Computed values

Within HSEsol, Al3PAsSb (P3m1) is found to have a calculated direct band gap of 1.217 eV.

CS14 (R-3m) (at p = 0.5 GPa) was studied in DD-RSH-CAM, where its calculated direct band gap equals 4.617 eV.

Within HSE06+D3, CaBaP2Te3Se3 (P1) is found to have a calculated direct band gap of 2.052 eV.

tetragonal H4NI was studied in HSE06+D3(BJ), where its calculated direct band gap equals 4.846 eV.

Within r²SCAN, BaCa5ZrO8 (Immm) (fixed BaSr5ZrO8 cell) is found to have a calculated direct band gap of 3.763 eV.

LuAgMo2O8 (P-3m1) (at 20 GPa) was studied in r2SCAN+SOC, where its calculated direct band gap equals 2.743 eV. Measurements on LuAgMo2O8 (scheelite-type, I41/a) at ambient pressure find a band gap of 3.08 eV.

NaIBr6 (P-1) was studied in RS-DDH, where its calculated direct band gap equals 2.808 eV.

La2PbI2 (R-3m) (ε_biax = -0.5% in the (001) plane) was studied in r2SCAN+rVV10, where its calculated direct band gap equals 0.543 eV.

BeAs2 (C2/c) (at p = 4 GPa) was studied in TM, where its calculated direct band gap equals 0.445 eV.

Within r2SCAN+D3(BJ), C16H8F6O6S2 (P-1) (at p = 0.5 GPa) is found to have a calculated direct band gap of 1.957 eV.

C7H8Se (P21) was studied in DD-r2SCANH, where its calculated direct band gap equals 5.778 eV.

Sr4MgZnSb4 (Cm) (ε_biax = -0.75% in the (001) plane) was studied in HSE, where its calculated direct band gap equals 1.340 eV.

Within HSE, Ag2ZnSiS4 (Pc) (under uniaxial strain of +1.5% in the [001] direction) is found to have a calculated direct band gap of 3.057 eV, a hole conductivity effective mass (directional harmonic mean) of 0.885 m_0, an energy relative to the unstrained structure of 0.763 meV per atom and an axial stress under uniaxial loading (tensile positive) of 0.844 GPa. As measured, unstrained Ag2ZnSiS4 (Pc) has an optical gap of 3.28 eV.

Cd8Te3Se5 (Cm) was studied in GW (G0W0@r2SCAN) (remark: doubtful), where its calculated direct band gap equals 1.246 eV.

Au2CdSiTe4 (I-42m) was studied in HSE12s, where its calculated direct band gap equals 0.458 eV and its hole conductivity effective mass (directional harmonic mean) equals 0.119 m_0.

Within GGA-PBEsol, Ba2AsBr (R-3m) is found to have a calculated direct band gap of 1.027 eV.

Li4SnSiS6 (P1) was studied in r2SCANh, where its calculated direct band gap equals 3.625 eV and its median photon energy hν for optical transitions equals 7.872 eV.

Within HSE, Ga2F3 (C2/m) (at p = 4 GPa) is found to have a calculated direct band gap of 3.687 eV.

Within r2SCANh, MgAl2GeO6 (R3) is found to have a calculated direct band gap of 6.382 eV.

Within WC, In5GaP3As3 (Cm) (remark: doubtful: the gap is so narrow that the bands may be crossed or inverted) is found to have a calculated direct band gap of 0.061 eV.

Within rev-vdW-DF2, CdSn3Zn2O6 (Cmm2) (remark: doubtful: the gap is so narrow that the bands may be crossed or inverted) is found to have a calculated direct band gap of 0.163 eV.

ZnTe (zinc telluride) (P63mc) (under biaxial strain of +2% in the (0001) plane, other dimensions fixed) was studied in HSE06@PBE, where its calculated direct band gap equals 1.876 eV. In the lab, unstrained ZnTe (cubic, F-43m) shows a band gap of 2.2 eV (298 K).

Within HSE12, Zn3SSe2 (P3m1) is found to have a calculated direct band gap of 2.852 eV.

RbCdInI4Br2 (C2) was studied in DD-RSH-CAM, where its calculated direct band gap equals 4.138 eV.

Within SCAN0, Hf3ZrS8 (R-3m) (+3.6% strain along [1-100], no Poisson relaxation) is found to have a calculated direct band gap of 2.818 eV.

A sheet of WMoS3Te (+3.2% biaxial strain in its plane) was studied in GGA-PBEsol, where its calculated direct band gap equals 1.277 eV.

C9H7N5 (P-1) (at p = 1.5 GPa) was studied in GGA-PBEsol, where its calculated direct band gap equals 3.596 eV.

C10H8ClP3 (P-1) was studied in DFT-LDA, where its calculated direct band gap equals 1.733 eV.

Within optB88-vdW, MgCd2Hg2Te5 (Imm2) (under biaxial strain of +4.5% in the (001) plane, other dimensions fixed) (remark: doubtful: the gap is so narrow that the bands may be crossed or inverted) is found to have a calculated direct band gap of 0.077 eV.

Li2CeN2 (P-3m1) was studied in TM, where its calculated direct band gap equals 1.447 eV.

C8H6Se2 (P21/c) was studied in B1WC, where its calculated direct band gap equals 3.510 eV.

C10H10At2N2Pd (C2/m) was studied in revM06, where its calculated direct band gap equals 3.961 eV.